Relaxed structures from a DFT study of La on Zr's site next to Y on Zr's site in ZrSiO4 (I41/amd)

They can include metastable forms and reference structures, such as a clean host or a free molecule. Learned potentials proposed many of the starting structures, and made any amorphous part.

A periodic cell (LaO120Si30YZr28, net moment 2 μB), relaxed in DD-r2SCAN (25.7% exact exchange):
180
Lattice="-9.8774 3.2925 -8.9279 3.2925 9.8774 8.9279 9.8774 -3.2925 -8.9279" pbc="T T T"
O 0.041 0.84 -16.047
O 1.169 3.246 -14.254
O 1.19 -0.015 -13.753
Zr 3.288 -0.001 -13.383
Si -0.081 3.291 -13.288
O -3.374 2.078 -12.925
O 3.338 2.025 -12.831
O -0.064 2.087 -12.212
O -0.05 4.522 -12.245
Si -3.327 3.308 -11.888
Zr -0.013 0.021 -11.834
Si 3.295 3.287 -11.844
O 4.497 -0.052 -11.466
O 2.062 -0.023 -11.465
O 2.078 6.639 -11.442
O -4.53 3.311 -10.811
O -2.124 3.328 -10.808
O 2.072 3.284 -10.792
O 4.508 3.279 -10.779
Si 3.276 -0.022 -10.416
Zr -6.592 3.252 -10.438
Zr -0.016 3.308 -10.376
Si 3.298 6.609 -10.396
O 6.568 -1.208 -10.002
O -0.016 1.219 -9.953
O 6.543 1.208 -10.007
O 0.018 5.39 -9.966
O -3.326 1.228 -9.351
O 3.259 1.193 -9.359
O 3.304 5.364 -9.362
O -3.349 5.417 -9.331
O 3.305 7.798 -9.278
Si 6.486 0 -8.935
Zr 3.293 3.243 -8.936
Zr -3.324 3.289 -8.918
Si 0.055 6.602 -8.922
O -7.824 3.222 -8.548
O -5.408 3.291 -8.504
O -1.227 3.324 -8.495
O 1.206 3.303 -8.488
O 5.371 3.28 -8.484
O 1.184 0.006 -7.853
O 5.254 -0.01 -7.904
O 1.257 6.571 -7.855
O 5.375 6.554 -7.877
O 7.624 0 -7.823
O -1.149 6.602 -7.846
Zr 3.339 6.437 -7.466
Zr 3.247 -0.028 -7.439
Si -6.63 3.242 -7.445
Si -0.01 3.314 -7.436
Si 6.594 3.28 -7.438
Zr -3.15 6.605 -7.403
O 3.288 2.044 -7.027
O -3.322 2.109 -7.025
O -3.269 4.519 -7.025
O 3.292 4.45 -7.028
O 3.08 8.41 -6.685
O 6.582 -2.086 -6.363
O -0.019 2.102 -6.379
O 6.581 2.081 -6.36
O 0.011 4.528 -6.374
O 6.605 4.492 -6.373
O 0.036 8.674 -6.384
O -6.629 4.404 -6.347
Zr -0.022 0.01 -5.963
Si 3.299 3.239 -5.963
Si -3.305 3.314 -5.955
Zr 6.541 0 -5.945
Zr 0.046 6.61 -5.938
Zr 6.61 6.563 -5.945
Y -6.588 6.572 -5.834
Si 3.256 9.812 -5.83
O -4.381 6.592 -5.608
O 2.056 -0.021 -5.526
O 4.475 -0.031 -5.544
O 4.546 6.501 -5.527
O -1.995 6.6 -5.498
O 2.146 6.642 -5.539
O 8.532 -0.025 -5.343
O -4.511 3.297 -4.887
O -2.09 3.31 -4.905
O 2.082 3.275 -4.922
O 4.507 3.279 -4.902
O 8.67 3.32 -4.868
O -2.089 9.861 -4.889
O 2.051 9.948 -4.81
Si 3.274 -0.025 -4.475
Zr -0.012 3.309 -4.492
Zr 6.6 3.285 -4.462
Si -3.249 6.59 -4.472
Si 3.357 6.593 -4.452
Zr -0.033 9.9 -4.442
O -0.005 1.225 -4.062
O 0.058 5.405 -4.053
O 0.037 7.819 -4.052
O 6.513 1.228 -4.016
O 6.613 5.363 -4.028
O 6.571 7.789 -4.043
O -6.552 7.847 -3.896
O -3.294 1.227 -3.39
O 3.287 1.195 -3.432
O -3.285 5.379 -3.41
O 3.278 5.374 -3.421
O 9.851 5.392 -3.395
O -3.302 7.794 -3.404
O 3.332 7.808 -3.4
Zr -3.307 3.3 -2.982
Zr 3.288 3.281 -3.045
Zr 9.884 3.305 -2.959
Si 0.021 6.613 -2.978
Si 6.586 6.584 -2.975
Zr -3.306 9.863 -2.972
O -1.221 3.324 -2.616
O 1.217 3.317 -2.635
O 5.371 3.324 -2.553
O 7.8 3.276 -2.538
O -5.368 9.942 -2.524
O -1.23 9.862 -2.546
O 1.192 9.883 -2.523
O 1.205 -0.05 -1.98
O -1.209 6.625 -1.94
O 1.232 6.645 -1.921
O 5.373 6.567 -1.915
O 7.792 6.607 -1.905
Si 0.004 3.333 -1.573
Si 6.582 3.334 -1.494
Zr -3.286 6.577 -1.486
Zr 3.293 6.592 -1.488
Zr 9.857 6.599 -1.495
Si -0.024 9.882 -1.475
O 3.245 2.05 -1.163
O 3.333 4.496 -1.147
O 9.89 4.521 -1.052
O -3.301 8.652 -1.069
O -3.276 11.069 -1.065
O 3.279 8.672 -1.048
O 0.021 2.032 -0.622
O 0.021 4.579 -0.576
O 6.656 4.53 -0.422
O 6.538 8.649 -0.42
O -0.016 8.681 -0.406
Zr -0.01 0.035 -0.164
Si 3.342 3.262 -0.144
Zr 0.007 6.606 -0.001
Zr 6.585 6.593 0.004
Si -3.284 9.857 -0.004
Si 3.267 9.88 0.02
O -2.086 6.584 0.409
O 2.095 6.592 0.406
O 4.504 6.565 0.416
O 8.674 6.6 0.429
O 11.1 6.583 0.395
O 4.716 3.095 0.76
O 2.348 3.344 1.055
O -2.084 9.864 1.066
O 2.054 9.902 1.071
La 0.021 3.256 1.515
Si 3.293 6.609 1.491
Si 9.897 6.596 1.481
Zr -0.012 9.911 1.495
O 6.595 5.372 1.913
O 0.007 5.54 1.879
O 6.56 7.779 1.913
O 0.003 7.907 1.958
O 3.277 7.846 2.519
O -3.347 11.89 2.528
O 3.326 5.451 2.594
Si 6.573 6.579 2.983
Si 0.005 6.677 2.993
O -1.215 9.919 3.411
O 1.205 9.923 3.412
O 1.206 6.621 4.073
O 5.374 6.593 4.057
Zr 3.29 6.578 4.465
Si -0.004 9.899 4.471
O 3.271 8.666 4.84
O 6.592 8.65 5.529
Si 3.279 9.872 5.892
O 2.067 9.847 6.958

A periodic cell (LaO120Si30YZr28, charge -1, net moment 1 μB), relaxed in DD-r2SCAN (25.7% exact exchange):
180
Lattice="-9.8774 3.2925 -8.9279 3.2925 9.8774 8.9279 9.8774 -3.2925 -8.9279" pbc="T T T"
O 0.006 1.017 -15.989
O 1.186 3.3 -14.281
O 1.2 -0.045 -13.793
Zr 3.282 -0.002 -13.385
Si -0.061 3.301 -13.306
O -3.36 2.072 -12.94
O 3.335 2.029 -12.831
O -0.041 2.08 -12.251
O -0.039 4.52 -12.248
Zr -0.006 0.007 -11.896
Si -3.319 3.295 -11.893
Si 3.302 3.29 -11.842
O 2.062 -0.023 -11.477
O 4.497 -0.044 -11.46
O 2.081 6.603 -11.465
O -4.522 3.298 -10.82
O -2.106 3.303 -10.828
O 2.077 3.293 -10.794
O 4.516 3.282 -10.779
Si 3.271 -0.014 -10.416
Zr -6.595 3.259 -10.428
Zr -0.009 3.3 -10.385
Si 3.302 6.579 -10.417
O 6.555 -1.21 -9.994
O -0.014 1.219 -9.975
O 6.544 1.206 -9.999
O 0.008 5.384 -9.967
O -3.308 1.231 -9.361
O 3.252 1.201 -9.36
O 3.303 5.359 -9.362
O -3.277 5.385 -9.347
O 3.301 7.78 -9.342
Si -0.025 0.009 -8.923
Si 6.471 -0.001 -8.932
Zr -3.307 3.307 -8.929
Zr 3.296 3.272 -8.922
Si 0.026 6.598 -8.922
O -7.787 3.263 -8.528
O -5.38 3.297 -8.501
O -1.22 3.304 -8.496
O 1.207 3.295 -8.486
O 5.381 3.278 -8.483
O 1.18 0.01 -7.859
O 5.243 -0.007 -7.9
O -1.18 6.602 -7.851
O 1.234 6.584 -7.861
O 5.383 6.55 -7.87
O 7.605 0.003 -7.815
Zr 3.316 6.542 -7.452
Zr 3.236 -0.017 -7.44
Si -6.593 3.253 -7.435
Si -0.007 3.302 -7.433
Si 6.599 3.282 -7.433
Zr -3.208 6.593 -7.409
O -3.312 2.113 -7.02
O 3.287 2.059 -7.023
O -3.282 4.52 -7.016
O 3.307 4.478 -7.031
O 3.3 8.537 -6.975
O 6.569 -2.088 -6.36
O -0.013 2.093 -6.369
O 6.582 2.082 -6.356
O 0 4.514 -6.372
O 6.61 4.494 -6.37
O 0.018 8.667 -6.381
O -6.601 4.416 -6.338
Si 3.301 3.271 -5.971
Zr -0.025 0.011 -5.945
Zr 6.534 -0.002 -5.935
Si -3.302 3.314 -5.947
Zr 0.055 6.594 -5.944
Zr 6.594 6.57 -5.948
Si 3.293 9.765 -5.941
Y -6.548 6.583 -5.83
O -4.369 6.586 -5.561
O 2.053 -0.019 -5.526
O 4.47 -0.022 -5.538
O 4.527 6.544 -5.526
O -1.991 6.59 -5.504
O 2.105 6.554 -5.526
O 8.534 0.004 -5.342
O -4.503 3.297 -4.874
O -2.085 3.305 -4.897
O 2.086 3.285 -4.921
O 4.509 3.285 -4.903
O 8.673 3.327 -4.875
O 2.079 9.844 -4.877
O -2.08 9.862 -4.888
Si 3.269 -0.022 -4.471
Zr -0.007 3.298 -4.477
Zr 6.601 3.288 -4.459
Si -3.218 6.585 -4.456
Si 3.316 6.576 -4.469
Zr -0.001 9.882 -4.461
O -0.001 1.212 -4.034
O 6.515 1.223 -4.015
O 0.027 5.38 -4.034
O 6.599 5.366 -4.033
O 0.028 7.805 -4.05
O 6.58 7.79 -4.039
O -6.537 7.844 -3.902
O -3.289 1.225 -3.383
O 3.277 1.195 -3.427
O -3.257 5.377 -3.39
O 3.302 5.368 -3.416
O 9.861 5.393 -3.396
O -3.272 7.793 -3.391
O 3.31 7.789 -3.404
Zr 3.296 3.285 -3.051
Zr -3.301 3.297 -2.973
Zr 9.888 3.304 -2.962
Si 0.016 6.599 -2.978
Si 6.59 6.583 -2.975
Zr -3.293 9.864 -2.975
O -1.214 3.297 -2.596
O 1.229 3.291 -2.624
O 5.383 3.305 -2.552
O 7.807 3.292 -2.55
O -1.216 9.865 -2.553
O 1.205 9.891 -2.551
O -5.36 9.91 -2.542
O 1.218 -0.055 -1.936
O -1.203 6.626 -1.925
O 1.234 6.637 -1.928
O 5.377 6.575 -1.913
O 7.795 6.589 -1.904
Si 0.019 3.294 -1.555
Si 6.599 3.299 -1.489
Zr -3.282 6.58 -1.478
Zr 3.298 6.608 -1.504
Zr 9.879 6.594 -1.487
Si -0.006 9.89 -1.489
O 3.335 2.064 -1.16
O 3.329 4.514 -1.154
O 9.88 4.513 -1.059
O -3.292 8.655 -1.067
O 3.281 8.678 -1.064
O -3.275 11.072 -1.064
O 0.042 2.014 -0.588
O 0.043 4.574 -0.588
O 6.608 4.507 -0.42
O 0.003 8.687 -0.422
O 6.533 8.652 -0.423
Si 3.442 3.288 -0.162
Zr 0.015 6.615 -0.013
Zr 6.583 6.586 0.001
Si -3.284 9.861 0
Zr -6.582 13.144 -0.012
O -2.078 6.585 0.416
O 2.098 6.609 0.4
O 4.505 6.58 0.419
O 8.664 6.595 0.429
O 11.083 6.582 0.415
O 4.587 3.292 0.939
O 2.335 3.282 1.001
O -2.076 9.868 1.061
O 2.058 9.906 1.065
La -0.02 3.296 1.513
Si 3.292 6.62 1.489
Si 9.88 6.59 1.489
Zr -0.009 9.927 1.487
O 6.604 5.373 1.91
O 0.022 5.575 1.87
O 6.566 7.785 1.913
O 0.003 7.932 1.956
O 3.284 7.853 2.526
O -3.301 11.899 2.532
O 3.286 5.458 2.587
Si 6.584 6.579 2.98
Si 0.009 6.704 2.99
O -1.219 9.922 3.414
O 1.205 9.93 3.414
O 5.379 6.587 4.048
O 1.207 6.644 4.069
Zr 3.293 6.582 4.466
Si -0.007 9.902 4.473
O 3.277 8.666 4.871
O 6.588 8.65 5.528
Si 3.287 9.867 5.946
O 2.073 9.841 7.006

A periodic cell (LaO120Si30YZr28, net moment 2 μB), relaxed in HSEsol:
180
Lattice="-9.8606 3.2869 -8.9047 3.2869 9.8606 8.9047 9.8606 -3.2869 -8.9047" pbc="T T T"
O 0.037 0.842 -16.006
O 1.179 3.252 -14.249
O 1.187 -0.032 -13.721
Zr 3.277 -0.002 -13.35
Si -0.064 3.289 -13.261
O -3.369 2.073 -12.909
O 3.329 2.021 -12.811
O -0.038 2.084 -12.187
O -0.037 4.517 -12.215
Si -3.313 3.296 -11.859
Zr -0.012 0.027 -11.813
Si 3.292 3.281 -11.817
O 4.492 -0.053 -11.441
O 2.059 -0.022 -11.445
O 2.073 6.628 -11.423
O -4.517 3.303 -10.78
O -2.103 3.297 -10.788
O 2.071 3.279 -10.758
O 4.506 3.271 -10.748
Si 3.271 -0.024 -10.389
Zr -6.575 3.254 -10.407
Zr -0.012 3.304 -10.351
Si 3.293 6.595 -10.374
O 6.558 -1.211 -9.98
O 6.533 1.205 -9.982
O 0.009 5.379 -9.95
O -0.014 1.222 -9.939
O -3.317 1.228 -9.319
O 3.257 1.19 -9.326
O -3.275 5.374 -9.314
O 3.299 5.351 -9.336
O 3.298 7.783 -9.251
Si -0.025 0.008 -8.888
Si 6.473 -0.003 -8.912
Zr 3.288 3.24 -8.913
Zr -3.31 3.296 -8.899
Si 0.034 6.589 -8.896
O -7.809 3.219 -8.532
O -5.394 3.293 -8.489
O -1.223 3.313 -8.48
O 1.208 3.297 -8.473
O 5.362 3.277 -8.469
O 5.25 -0.013 -7.868
O 5.366 6.549 -7.851
O 1.184 0.011 -7.827
O 7.614 -0.002 -7.792
O -1.174 6.599 -7.819
O 1.239 6.552 -7.824
Zr 3.332 6.438 -7.454
Zr 3.238 -0.03 -7.42
Si -6.614 3.241 -7.425
Si -0.007 3.308 -7.417
Si 6.584 3.273 -7.417
Zr -3.207 6.579 -7.4
O 3.286 2.041 -7.017
O -3.313 2.103 -7.01
O -3.284 4.512 -7.009
O 3.281 4.45 -7.014
O 3.044 8.357 -6.654
O -0.016 2.098 -6.354
O 0.011 4.522 -6.351
O 6.597 4.485 -6.35
O 0.031 8.66 -6.358
O 6.569 -2.079 -6.342
O 6.569 2.073 -6.337
O -6.619 4.405 -6.324
Zr -0.022 0.013 -5.946
Zr 6.521 -0.001 -5.922
Si 3.295 3.237 -5.949
Si -3.303 3.306 -5.937
Zr 0.015 6.601 -5.935
Zr 6.602 6.553 -5.932
Y -6.547 6.568 -5.83
Si 3.242 9.76 -5.828
O -4.377 6.574 -5.567
O 2.05 -0.017 -5.519
O 4.465 -0.026 -5.534
O 4.544 6.481 -5.524
O -1.999 6.581 -5.497
O 2.139 6.651 -5.524
O 8.526 -0.027 -5.339
O -4.506 3.288 -4.861
O -2.085 3.307 -4.884
O 2.078 3.268 -4.903
O 4.503 3.274 -4.883
O 8.654 3.309 -4.855
O -2.085 9.845 -4.868
O 2.046 9.934 -4.791
Si 3.265 -0.023 -4.46
Zr -0.01 3.302 -4.48
Zr 6.591 3.281 -4.45
Si -3.232 6.575 -4.447
Si 3.371 6.591 -4.438
Zr -0.03 9.881 -4.433
O -0.007 1.226 -4.056
O 0.067 5.395 -4.055
O 0.024 7.806 -4.051
O 6.513 1.223 -4.015
O 6.598 5.352 -4.028
O 6.562 7.774 -4.038
O -6.54 7.836 -3.896
O -3.286 1.224 -3.373
O 3.278 1.195 -3.411
O -3.265 5.366 -3.381
O 3.266 5.367 -3.416
O 9.835 5.381 -3.379
O -3.281 7.781 -3.379
O 3.337 7.801 -3.383
Zr -3.3 3.293 -2.972
Zr 3.287 3.276 -3.037
Zr 9.866 3.301 -2.953
Si 0.022 6.601 -2.973
Si 6.575 6.568 -2.967
Zr -3.298 9.848 -2.965
O -1.216 3.32 -2.611
O 1.221 3.301 -2.632
O 5.364 3.299 -2.551
O 7.79 3.285 -2.549
O -1.227 9.849 -2.548
O -5.356 9.925 -2.527
O 1.193 9.868 -2.527
O 1.208 -0.045 -1.963
O -1.203 6.604 -1.924
O 1.234 6.639 -1.912
O 5.359 6.553 -1.904
O 7.777 6.581 -1.888
Si 0.011 3.321 -1.566
Si 6.579 3.293 -1.487
Zr -3.278 6.567 -1.478
Zr 3.288 6.593 -1.485
Zr 9.842 6.583 -1.49
Si -0.022 9.869 -1.473
O 3.285 2.057 -1.156
O 3.306 4.504 -1.162
O 9.868 4.512 -1.056
O -3.293 8.638 -1.072
O 3.273 8.662 -1.055
O -3.266 11.056 -1.071
O 0.022 2.021 -0.608
O 0.037 4.566 -0.561
O 6.6 4.5 -0.412
O 6.528 8.628 -0.412
O -0.016 8.666 -0.401
Zr -0.009 0.025 -0.15
Si 3.385 3.283 -0.146
Zr 0.009 6.598 -0.002
Zr 6.57 6.571 0.006
Si -3.276 9.845 -0.005
O -2.078 6.569 0.402
O 2.089 6.589 0.395
O 4.494 6.561 0.408
O 8.654 6.586 0.419
O 11.079 6.57 0.387
O 4.603 3.275 0.896
O 2.303 3.293 1.026
O -2.077 9.849 1.071
O 2.051 9.887 1.074
La -0.005 3.242 1.514
Si 3.285 6.602 1.487
Si 9.876 6.585 1.477
Zr -0.01 9.898 1.488
O 6.588 5.358 1.899
O 0.015 5.519 1.865
O 6.547 7.766 1.902
O 0.003 7.889 1.937
O 3.276 7.837 2.522
O -3.334 11.873 2.53
O 3.287 5.443 2.592
Si 6.561 6.562 2.974
Si 0.007 6.663 2.981
O -1.212 9.898 3.394
O 1.205 9.903 3.395
O 1.204 6.617 4.069
O 5.361 6.574 4.051
Zr 3.281 6.57 4.453
Si -0.003 9.881 4.459
O 3.269 8.652 4.824
O 6.579 8.635 5.522
Si 3.276 9.856 5.882
O 2.063 9.827 6.95

A periodic cell (LaO120Si30YZr28, charge -1, net moment 1 μB), relaxed in HSEsol:
180
Lattice="-9.8606 3.2869 -8.9047 3.2869 9.8606 8.9047 9.8606 -3.2869 -8.9047" pbc="T T T"
O 0.001 1.019 -15.954
O 1.188 3.294 -14.248
O 1.2 -0.043 -13.751
Zr 3.278 -0.002 -13.351
Si -0.062 3.294 -13.27
O -3.351 2.068 -12.915
O 3.327 2.022 -12.808
O -0.042 2.074 -12.213
O -0.04 4.513 -12.21
Zr -0.005 0.004 -11.864
Si -3.311 3.29 -11.862
Si 3.294 3.284 -11.815
O 2.058 -0.023 -11.453
O 4.492 -0.044 -11.438
O 2.075 6.592 -11.443
O -4.514 3.296 -10.785
O -2.099 3.297 -10.793
O 2.07 3.285 -10.761
O 4.508 3.276 -10.747
Si 3.267 -0.013 -10.389
Zr -6.584 3.258 -10.399
Zr -0.008 3.293 -10.357
Si 3.296 6.567 -10.39
O 6.548 -1.209 -9.976
O -0.012 1.217 -9.956
O 6.536 1.207 -9.981
O 0.01 5.373 -9.949
O -3.301 1.231 -9.33
O 3.25 1.201 -9.326
O 3.297 5.347 -9.331
O -3.265 5.374 -9.315
O 3.296 7.766 -9.31
Si -0.023 0.007 -8.899
Si 6.468 0 -8.91
Zr -3.301 3.299 -8.905
Zr 3.291 3.267 -8.898
Si 0.03 6.587 -8.9
O -7.776 3.256 -8.511
O -5.37 3.291 -8.488
O -1.219 3.297 -8.48
O 1.207 3.289 -8.471
O 5.369 3.272 -8.47
O 5.244 -0.006 -7.868
O 1.182 0.009 -7.831
O 7.606 0.004 -7.789
O 5.373 6.538 -7.842
O -1.174 6.591 -7.823
O 1.236 6.573 -7.834
Zr 3.234 -0.015 -7.42
Si -6.582 3.247 -7.415
Si -0.007 3.296 -7.413
Si 6.587 3.277 -7.414
Zr 3.312 6.53 -7.432
Zr -3.196 6.582 -7.392
O -3.307 2.108 -7.01
O 3.283 2.055 -7.01
O -3.276 4.514 -7.006
O 3.301 4.471 -7.018
O 3.296 8.523 -6.966
O 0.018 8.651 -6.357
O 6.56 -2.082 -6.337
O -0.012 2.088 -6.346
O 6.57 2.077 -6.334
O -6.582 4.409 -6.315
O 0 4.508 -6.349
O 6.598 4.487 -6.346
Si 3.296 3.266 -5.952
Zr -0.023 0.011 -5.929
Zr 6.525 -0.002 -5.921
Si -3.297 3.308 -5.933
Zr 0.056 6.583 -5.928
Zr 6.583 6.559 -5.932
Si 3.287 9.75 -5.926
Y -6.541 6.571 -5.828
O -4.368 6.576 -5.56
O 2.05 -0.016 -5.517
O 4.465 -0.02 -5.53
O 2.101 6.542 -5.518
O 4.522 6.531 -5.518
O -1.989 6.579 -5.497
O 8.523 0.003 -5.34
O -4.497 3.289 -4.854
O -2.08 3.299 -4.878
O 2.08 3.28 -4.898
O 4.503 3.279 -4.879
O 8.655 3.32 -4.854
O -2.074 9.846 -4.868
O 2.075 9.826 -4.857
Si 3.265 -0.02 -4.457
Zr -0.006 3.292 -4.466
Si 3.312 6.564 -4.456
Zr 6.587 3.283 -4.447
Si -3.217 6.575 -4.447
Zr 0 9.865 -4.449
O -0.002 1.212 -4.03
O 6.507 1.222 -4.013
O 0.026 5.37 -4.031
O 6.587 5.355 -4.028
O 0.029 7.793 -4.047
O 6.569 7.777 -4.035
O -6.529 7.834 -3.901
O -3.283 1.223 -3.367
O 3.272 1.196 -3.407
O -3.256 5.367 -3.377
O 3.297 5.358 -3.396
O 9.842 5.381 -3.381
O -3.272 7.782 -3.378
O 3.306 7.777 -3.388
Zr -3.295 3.291 -2.967
Zr 3.288 3.28 -3.031
Zr 9.87 3.298 -2.955
Si 0.014 6.588 -2.97
Si 6.578 6.571 -2.966
Zr -3.288 9.85 -2.968
O -1.217 3.292 -2.6
O 1.224 3.287 -2.622
O 7.792 3.286 -2.551
O -1.215 9.849 -2.554
O 1.205 9.874 -2.552
O 5.369 3.299 -2.549
O -5.35 9.893 -2.544
O 1.217 -0.056 -1.923
O -1.206 6.619 -1.916
O 1.232 6.627 -1.915
O 5.367 6.563 -1.899
O 7.784 6.578 -1.891
Si 0.012 3.288 -1.55
Si 6.585 3.294 -1.485
Zr -3.279 6.57 -1.476
Zr 3.291 6.592 -1.497
Zr 9.862 6.582 -1.483
Si -0.006 9.873 -1.486
O 3.313 2.061 -1.153
O 3.309 4.506 -1.148
O 9.863 4.506 -1.065
O -3.288 8.64 -1.073
O 3.276 8.66 -1.068
O -3.269 11.056 -1.068
O 0.03 2.005 -0.586
O 0.031 4.572 -0.585
O 6.603 4.502 -0.412
O 6.527 8.637 -0.413
O 0.003 8.671 -0.413
Si 3.401 3.282 -0.138
Zr 0.012 6.604 -0.013
Zr 6.572 6.577 0.002
Si -3.278 9.845 -0.001
Zr -6.572 13.121 -0.013
O -2.075 6.577 0.406
O 2.091 6.598 0.394
O 4.498 6.57 0.41
O 8.648 6.585 0.421
O 11.065 6.568 0.405
O 4.613 3.285 0.908
O 2.313 3.28 1.029
O -2.071 9.851 1.065
O 2.055 9.889 1.07
La -0.002 3.289 1.502
Si 3.287 6.609 1.486
Si 9.864 6.579 1.485
Zr -0.008 9.909 1.483
O 6.593 5.365 1.898
O 0.015 5.559 1.858
O 6.556 7.775 1.902
O 0.003 7.917 1.941
O 3.277 7.841 2.528
O -3.296 11.877 2.534
O 3.289 5.447 2.588
Si 6.574 6.569 2.973
Si 0.007 6.69 2.981
O -1.218 9.904 3.397
O 1.204 9.913 3.397
O 5.37 6.58 4.045
O 1.206 6.629 4.064
Zr 3.288 6.571 4.454
Si -0.007 9.884 4.46
O 3.272 8.651 4.851
O 6.579 8.636 5.522
Si 3.281 9.85 5.931
O 2.067 9.82 6.993
